TaCu<sub>2</sub>Gd<sub>2</sub>LaSrO<sub>10</sub> (P-1, triclinic) by r²SCAN+U => net magnetic moment μ 0.0 μB/atom
Ir2SnGe (Pmmn) by DFT-r2SCAN => net magnetic moment μ 0.0 μB/atom
Ta<sub>3</sub>SiN<sub>4</sub> (Pm-3m, cubic) by DFT-r2SCAN => net magnetic moment μ 0.0 μB/atom
Be<sub>4</sub>W<sub>3</sub>C<sub>5</sub> (P-6m2, hexagonal) by DFT-r2SCAN => net magnetic moment μ 0.0 μB/atom